Simulation summary

## Zr₂CN(101̄0) surface in R3̄m, 4.7 Å thick
LDA results
DOS within ~0.2 eV of EF: 0.557 states/eV per atom

## Ca₂N(112̄0) surface in R3̄m, 9.0 Å thick
r²SCAN results
DOS within ~0.2 eV of EF: 0.285 states/eV per atom

## WNb, slab cut parallel to the (100) plane, ≈10 Å thick, Nb → Ta substitution at the outermost Nb sites
PBE results
DOS within ~0.2 eV of EF: 1.205 states/eV per atom

## Ag₃CuSn₂(010) surface in Immm, 4.2 Å thick
PBEsol results
remark: doubtful
DOS within ~0.2 eV of EF: 0.350 states/eV per atom

## VPtNi in Imm2, (010) surface, 5.5 Å film
r2SCAN+SOC results
DOS within ~0.2 eV of EF: 1.566 states/eV per atom

## BaCu in P63/mmc, (10-10) surface, 3.9 Å film
r²SCAN results
remark: doubtful
DOS within ~0.2 eV of EF: 0.805 states/eV per atom

## YNi, slab cut parallel to the (001) plane, ≈11 Å thick, Ni → Si substitution at the outermost Ni sites
PBE results
DOS within ~0.2 eV of EF: 0.844 states/eV per atom

## L11 PtCu(112̄0) surface in R3̄m, 8.1 Å thick
PBEsol results
DOS within ~0.2 eV of EF: 0.825 states/eV per atom

## In(001) surface in Cmce, 12.6 Å thick
SCAN results
remark: doubtful
DOS within ~0.2 eV of EF: 0.271 states/eV per atom

## Ti₂CoCuSb₂(112̄0) surface in R3m, 8.4 Å thick
revPBE results
DOS within ~0.2 eV of EF: 0.671 states/eV per atom

## MnAs in Pnma, (100) surface, 10.8 Å film
PBEsol results
DOS within ~0.2 eV of EF: 0.535 states/eV per atom
spin polarisation near the Fermi level: -28.97 %
maximum local spin moment: 3.039 Bohr magnetons

## TaVC₂(101̄0) surface in R3̄m, 4.4 Å thick
PBEsol results
DOS within ~0.2 eV of EF: 0.728 states/eV per atom

## Hf, slab cut parallel to the (101̄0) plane, ≈11 Å thick, Hf → W substitution at the outermost Hf sites
r²SCAN results
DOS within ~0.2 eV of EF: 1.311 states/eV per atom

## HfZr in P-6m2, (11-20) surface, 9.5 Å film
r²SCAN results
remark: doubtful
DOS within ~0.2 eV of EF: 0.604 states/eV per atom

## RuIrO₄(010) surface in Cmmm, 9.5 Å thick
PBEsol results
DOS within ~0.2 eV of EF: 0.571 states/eV per atom

## zinc-blende TaC(110) surface, 10.2 Å thick
WC results
DOS within ~0.2 eV of EF: 0.405 states/eV per atom

## HfTi₂N₂O(110) surface in I4mm, 6.5 Å thick
PBEsol results
DOS within ~0.2 eV of EF: 0.495 states/eV per atom

## PtNiSi₂(110) surface in P4mm, 6.9 Å thick
LDA results
remark: doubtful
DOS within ~0.2 eV of EF: 0.246 states/eV per atom

## CoAg in P-6m2, (11-20) surface, 5.3 Å film
PBEsol results
DOS within ~0.2 eV of EF: 1.077 states/eV per atom
spin polarisation near the Fermi level: -64.45 %
maximum local spin moment: 1.791 Bohr magnetons

## V₄GaS₈(001) surface in F4̄3m, 14.4 Å thick
PBEsol results
DOS within ~0.2 eV of EF: 0.528 states/eV per atom
spin polarisation near the Fermi level: 13.12 %
maximum local spin moment: 1.104 Bohr magnetons

## bcc K(110) surface, 3.7 Å thick
vdW-DF2 results
DOS within ~0.2 eV of EF: 0.656 states/eV per atom

## 1T-TaS₂, atomically thin sheet, 2L
LDA+SOC results
DOS within ~0.2 eV of EF: 0.510 states/eV per atom

## Heusler Co2MnGa in Fm-3m, (110) surface, 8.0 Å film
PBEsol results
DOS within ~0.2 eV of EF: 1.000 states/eV per atom
spin polarisation near the Fermi level: 22.45 %
maximum local spin moment: 3.015 Bohr magnetons

## γ′-Ni₃Ga(111) surface, 8.1 Å thick
PBEsol results
remark: doubtful
DOS within ~0.2 eV of EF: 1.021 states/eV per atom
maximum local spin moment: 0.278 Bohr magnetons

## GaAlSb2 in Cm, (010) surface, 11.2 Å film
PBE results
DOS within ~0.2 eV of EF: 0.297 states/eV per atom

## B2CTe in R3m
rVV10 results
DOS within ~0.2 eV of EF: 0.219 states/eV per atom
avg. Fermi velocity vF: 6.913 10⁵ m/s

## AgAl in R-3m, (10-11) surface, 7.7 Å film
LDA results
remark: doubtful
DOS within ~0.2 eV of EF: 0.362 states/eV per atom

## CoNiCu(112̄0) surface in P3m1, 6.2 Å thick
PBEsol results
DOS within ~0.2 eV of EF: 1.136 states/eV per atom
spin polarisation near the Fermi level: -69.81 %
maximum local spin moment: 1.910 Bohr magnetons

## Co₂Pd(110) surface in I4/mmm, 3.7 Å thick
PBE results
DOS within ~0.2 eV of EF: 1.278 states/eV per atom
spin polarisation near the Fermi level: -70.04 %
maximum local spin moment: 2.008 Bohr magnetons

## bcc Fe(110) surface, 7.9 Å thick
PBE results
DOS within ~0.2 eV of EF: 1.223 states/eV per atom
spin polarisation near the Fermi level: 23.47 %
maximum local spin moment: 2.426 Bohr magnetons

## NbPSe in Immm, (100) surface, 8.6 Å film
PBE results
DOS within ~0.2 eV of EF: 0.520 states/eV per atom

## Ag, slab cut parallel to the (0001) plane, film thickness ~7 Å
RPBE results
remark: doubtful
DOS within ~0.2 eV of EF: 0.301 states/eV per atom